Calculated properties

compound; space group; case; method; remark; result
Zn2SiO4-III; Pnma; Al on Zn's site; HSE06; further charges may be stable; "E(+1/0) - E_VBM 4.58 eV; E_CBM - E(+1/0) 0.12 eV"
monoclinic Zn4O(AsO4)2; P21/c; Li_Zn, 4e position (0.02, 0.19, 0.01), grown under conditions most conducive to this defect; r2SCAN with HSE06 band edges; further charges may be stable; formation energy E_f of the defect with charge -1 for a Fermi level at the top of the valence band 3.06 eV
monoclinic AgCrF4 (100) surface; P21/c; top layer a half layer of Ag, then F; r2SCAN+U; -; vertical relaxation of surface silver (negative towards the centre of the slab) -0.61 Å
tetragonal Cu2CdSiS4 (105) surface; I-42m; top layer Cu, then S and Cd, from the bulk band edges; HSE06; -; conduction band minimum below the vacuum level 3.59 eV
tetragonal Pd5InSe; P4/mmm; neutral V_Se, selenium-rich environment; r²SCAN; -; defect formation energy 1.55 eV
SrGeTeO6; P312; Ge vacancy; r2SCAN with HSE06 band edges; -; "no. of unpaired e⁻ (charge +2) 0.00; no. of unpaired e⁻ (charge +1) 1; no. of unpaired e⁻ (charge 0) 0.00; no. of unpaired e⁻ (charge -1) 1; no. of unpaired e⁻ (charge -2) 0.00; no. of unpaired e⁻ (charge -3) 1"
chalcopyrite ZnSnP2; -; Al_Sn, optimal growth conditions for forming the defect; r2SCAN with HSE06 band edges; -; formation energy (EF = Eg/2) -0.02 eV
cubic BaZn13 (111) surface; Fm-3c; top layer a half layer of Ba, then 3 Zn; r²SCAN; -; work function φ 3.36 eV
cubic BN; F-43m; C_B–S_N; HSE06; C_B–S_N can rearrange into a lower defect; "defect magnetic moment μ in the q = +2 state 0 μ_B; defect magnetic moment μ in the q = +1 state 1 μ_B"
tetragonal La2MgPd4Al3 (100) surface; P-4m2; top layer LaMgPd2Al, then LaPd2Al2 and, on the other side, top layer LaPd2Al2, then LaMgPd2Al; r²SCAN; -; "average surface energy 1.17 J/m²; mean direction-averaged surface stress (tensile positive) 0.9 N/m"
tetragonal ordered SrIn0.5Ga3.5 (001) surface; P-4m2; top layer Sr, then Ga and 2 Ga; r²SCAN; -; work function φ 2.37 eV
CaCu5-type LaCo5 (10-11) surface; -; top layer a half layer of Co, then Co and LaCo2; r²SCAN; -; sphere-integrated magnetisation of the outermost cobalt atoms 2.01 μ_B
La0.5Gd1.5O3; Ia-3; random substitutional alloy; r²SCAN; -; "mean La–O NN distance 2.42 Å; mean Gd–O NN distance 2.33 Å"
baddeleyite (ZrO2); -; Al_Zr–C_O; HSE06; "the host may rearrange around Al_Zr–C_O(+5); Al_Zr–C_O(+5) may not be converged; the host may rearrange around Al_Zr(+1); C_O(+6) may not be converged"; complex binding energy for Fermi level at the host's own trapped hole's level (energy cost of separating the pair) 1.65 eV
Ag6MnF12; R-3; (10-11) surface, ending in F over Ag, F and Ag; r²SCAN; -; vertical relaxation of surface fluorine (negative towards the centre of the slab) -0.10 Å
wurtzite GaN; -; C_N; HSE06; -; "ZPL position for electron capture by a center of charge 0 2.35 eV; structural relaxation energy after a defect of charge 0 captures an electron 0.57 eV; mean phonon energy ħω for electron capture at q = 0 63 meV; lower-bound Huang-Rhys factor for capture of an electron by the defect with charge 0 9.0; classical activation energy for non-radiative electron capture by a centre of charge 0 1.40 eV; PL band maximum ħω_max for radiative capture of a CBM electron in charge state 0 1.78 eV"
BaCa2Ge3O9; P-1; (010) surface, ending in O over O, Ba, Ge and O, from the bulk band edges; r²SCAN; -; VBM depth below vacuum 6.77 eV
tetragonal ordered Sr0.5Ca0.5Se; P4/nmm; La_Ca, optimal growth conditions for forming the defect; r2SCAN+rVV10 with HSE06 band edges; further charges may be stable; "formation energy E_f of the defect with charge +1 for a Fermi level at the top of the valence band -2.33 eV; formation energy E_f of the defect with charge 0 for a Fermi level at the top of the valence band 0.62 eV"
rhombohedral KLaS2; R-3m; N_S; r2SCAN+rVV10 with HSE06 band edges; -; "no. of unpaired e⁻ (charge +2) 1; no. of unpaired e⁻ (charge +1) 0.00; no. of unpaired e⁻ (charge 0) 1; no. of unpaired e⁻ (charge -1) 0.00"
tetragonal MgNbPd6 (101) surface; P4/mmm; top layer MgPd, then 2 Pd; r²SCAN; -; work function φ 3.99 eV
hexagonal Zr5Sn3N (10-11) surface; P63/mcm; top layer ZrSn, then ZrSn and ZrSn; r²SCAN; -; work function φ 3.71 eV
MgHgTe2; I-42d; F on Te's site, in the growth that favours it most; r2SCAN+rVV10 with HSE06 band edges; -; "formation energy E_f of the defect with charge +1 for a Fermi level at the top of the valence band 0.48 eV; formation energy E_f of the defect with charge -1 for a Fermi level at the top of the valence band 2.67 eV; formation energy E_f of the defect with charge -2 for a Fermi level at the top of the valence band 4.51 eV; formation energy E_f of the defect with charge -3 for a Fermi level at the top of the valence band 5.86 eV"
Ba3MgSb2O9; P63/mmc; (10-12) surface, ending in 2 O over half a plane of Ba4O2, O, Sb and BaO, from the bulk band edges; HSE06; -; conduction band minimum below the vacuum level 1.79 eV
monoclinic InTaO4 (11-1) surface; -; top layer O, then O and O; r²SCAN; -; surface energy σ 1.08 J/m²
As0.2Sb1.8Te3; R-3m; random substitutional alloy; HSE06; -; calculated band-gap energy 0.44 eV
SmMgPd; P-62m; (11-20) surface, ending in Mg over 2 Sm and, on the other side, ending in 2 Mg over 3 Pd; r²SCAN; -; "average surface energy 1.03 J/m²; mean direction-averaged surface stress (tensile positive) 1.0 N/m"
monoclinic Sr2YAg5S6; C2/m; F_S, crystallographic site 4i, (x, y, z) = (0.4, 0, 0.27); r2SCAN with HSE06 band edges; -; "E(+1/-1) - E_VBM 1.34 eV; E_CBM - E(+1/-1) 0.95 eV"
beta-Li3BN2; -; O_N, at (0.49, 0.2, 0.13) on a 4e lattice site; r2SCAN with HSE06 band edges; -; "no. of unpaired e⁻ (charge +1) 0.00; no. of unpaired e⁻ (charge 0) 1; no. of unpaired e⁻ (charge -1) 0.00"
orthorhombic Ag3Sn; -; Ge in dilute solid solution; r²SCAN; it replaces Sn; "ΔH_sol at saturation 0.49 eV; ΔV -5.5 Å³ per solute atom"
Ca4GeSe5; I4; (110) surface, ending in half a plane of GeSe over CaSe; r2SCAN+rVV10; -; surface energy σ 0.67 J/m²
wurtzite-stannite Ag2HgSnSe4; -; Cu in dilute solid solution; r2SCAN+rVV10; "it replaces Ag; with a chemical potential of -0.17 eV for the replaced atom"; solution energy relative to the elemental solute -0.30 eV
fluorite CaF2; -; Y_Ca–V_F; r²SCAN; -; lowest energy found at a separation of 4.51 Å relative to the nearest-neighbor pair (charge state +2) -0.20 eV